Calculated properties

r²SCAN+rVV10 run on hydroxylated ZrO2 (monoclinic) (-111), 4.5 bridging OH/nm^2, reaction O-Zr(NMe2)3* + H2O → O-Zr(NMe2)2(OH)* + HNMe2 (co-reactant's ligand exchange; following O-H* + Zr(NMe2)4 → O-Zr(NMe2)3* + HNMe2; the grafted Zr is bonded to two O of the surface), surface cell area 1.33 nm² finished: Bader charge on the reacting Zr atom in the transition state = 2.50 e, Bader charge on the reacting N atom in the transition state = -1.24 e, Bader charge on the reacting O atom in the transition state = -1.23 e, Bader charge on the reacting H atom in the transition state = 0.58 e
r²SCAN+rVV10 run on β-Si3N4(0001) surface with 6.0 NH2 groups and 6.0 NH groups per nm², etch step (*N)ZrF3 + HF(g) → *NH + ZrF4(g) (HF breaking the last Zr-N back bond; once the site has reacted with 2 HF; Zr in place of the reacting Si atom; the site also has a dative bond to *NH2), 1.50 nm² supercell (remark: charges from the smooth valence density) finished: Bader charge on the reacting Zr in the TS = 2.70 e, Bader charge on the reacting F in the TS = -0.78 e, Bader charge on the reacting H in the TS = 0.61 e
r²SCAN+rVV10 run on a-InGaZnO4 with 6.9 OH/nm², reaction O-Zr(NEtMe)3* + H2O → O-Zr(NEtMe)2(OH)* + HNEtMe (co-reactant's ligand exchange; following O-H* + Zr(NEtMe)4 → O-Zr(NEtMe)3* + HNEtMe; the grafted Zr is bonded to one O and one OH of the surface), surface cell area 1.16 nm² (remark: one patch of a glass that a learned potential made) finished: Bader charge on the reacting Zr atom in the transition state = 2.55 e, Bader charge on the reacting N atom in the transition state = -1.22 e
r²SCAN+rVV10 run on bare Cu(111) slab, reaction Zr(NMe2)4 → Zr(NMe2)3* + NMe2* (Zr(NMe2)4 = tetrakis(dimethylamido)zirconium) at a full inhibitor layer of acetic acid (bound by AcOH → C2H3O2* + ½ H2; 6.7 per nm²), 1.48 nm² surface unit cell (remark: an unconfirmed saddle; the inhibitors move aside, over an unknown barrier) finished: Bader charge on the reacting Zr atom in the transition state = 2.50 e, Bader charge on the reacting N atom in the transition state = -1.13 e